Pt4Ag (I4/mmm)
functional: r2SCAN
imaginary part of the dielectric constant due to interband transitions at 3 eV: 12
imaginary part of the dielectric constant due to interband transitions at 5 eV: 4.6

Pd6GaSe2 (I4mm, no. 107)
functional: r2SCAN
imaginary part of the dielectric constant due to interband transitions at 0.5 eV: 51
imaginary part of the dielectric constant due to interband transitions at 0.75 eV: 37
imaginary part of the dielectric constant due to interband transitions at 1 eV: 44
imaginary part of the dielectric constant due to interband transitions at 1.25 eV: 38
imaginary part of the dielectric constant due to interband transitions at 1.5 eV: 38
imaginary part of the dielectric constant due to interband transitions at 2 eV: 23

MgNiRh4Ga2 (P4/mmm, no. 123)
functional: r2SCAN
imaginary part of the dielectric constant due to interband transitions at 0.5 eV: 27
imaginary part of the dielectric constant due to interband transitions at 0.75 eV: 30
imaginary part of the dielectric constant due to interband transitions at 1 eV: 38
imaginary part of the dielectric constant due to interband transitions at 1.25 eV: 38
imaginary part of the dielectric constant due to interband transitions at 1.5 eV: 31
imaginary part of the dielectric constant due to interband transitions at 2 eV: 23

Sr2ZrPd3As4 (P-4m2, no. 115)
functional: r2SCAN
imaginary part of the dielectric constant due to interband transitions at 0.5 eV: 24
imaginary part of the dielectric constant due to interband transitions at 0.75 eV: 16
imaginary part of the dielectric constant due to interband transitions at 1 eV: 9.9
imaginary part of the dielectric constant due to interband transitions at 1.25 eV: 10
imaginary part of the dielectric constant due to interband transitions at 1.5 eV: 9.1
imaginary part of the dielectric constant due to interband transitions at 2 eV: 11

Sc2Co3Si (R-3m, no. 166)
functional: r2SCAN
imaginary part of the dielectric constant due to interband transitions at 3 eV: 12
imaginary part of the dielectric constant due to interband transitions at 5 eV: 8.1

MgNi3Si6 (R-3m, no. 166)
functional: r2SCAN
imaginary part of the dielectric constant due to interband transitions at 0.5 eV: 20
imaginary part of the dielectric constant due to interband transitions at 0.75 eV: 11
imaginary part of the dielectric constant due to interband transitions at 1 eV: 14
imaginary part of the dielectric constant due to interband transitions at 1.25 eV: 16
imaginary part of the dielectric constant due to interband transitions at 1.5 eV: 11
imaginary part of the dielectric constant due to interband transitions at 2 eV: 15

CaMgAl (Pmmn, no. 59)
functional: r2SCAN
imaginary part of the dielectric constant due to interband transitions at 3 eV: 10
imaginary part of the dielectric constant due to interband transitions at 5 eV: 3.3

MnFe6Ge (P-6m2, no. 187)
functional: r2SCAN
imaginary part of the dielectric constant due to interband transitions at 3 eV: 15
imaginary part of the dielectric constant due to interband transitions at 5 eV: 8.1